With r2SCAN+D3(BJ), we obtain for the (110) surface of V2MoSi [Ama2] (5.8 Å film) (remark: doubtful: it includes the strain energy of another functional's geometry) a surface energy of 3.38 J/m2.
Calculations on the (100) surface of TiCu4 [Pnma] (6.7 Å film) with r2SCAN+D3(BJ) yield a surface energy of 2.46 J/m2.
Calculations on the Pt8Pd(110) surface [No. 139] (17.6 Å thick film) with r2SCAN+SOC (remark: doubtful: it includes the strain energy of another functional's geometry) yield a surface energy of 2.05 J/m2.
Calculations on the (110) surface of La5RuSe4 [I4/m] (13.4 Å film) with GGA-PBEsol yield a surface energy of 0.64 J/m2.